First-principles data

Crystal & Space group & Functional & Phonon free energy Fph(50 K) [meV/atom] & Phonon free energy Fph(100 K) [meV/atom] & Phonon free energy Fph(200 K) [meV/atom] & Phonon free energy Fph(298 K) [meV/atom] & Phonon free energy Fph(600 K) [meV/atom] & Phonon free energy Fph(1000 K) [meV/atom] \\
\hline
MnAsO4 & P21/c & r2SCAN+U & 77 & 76 & 68 & 53 & -27 & -186 \\
AlAsO4 & #65 & r2SCAN & 91 & 91 & 87 & 78 & 19 & -111 \\